We ran r²SCANh on GeLi2MgO4 [Pmn21] and found that its volume is 10.6 Å³ per atom.
We ran r²SCAN on BiHf2NaO6 [C2/m] and found that its volume is 13.1 Å³ per atom.
We ran r²SCAN on BeMnSc [Imma] and found that its volume is 14.9 Å³ per atom.
We ran r²SCAN on FeB-type HfB [Pnma] and found that its volume is 12.9 Å³ per atom.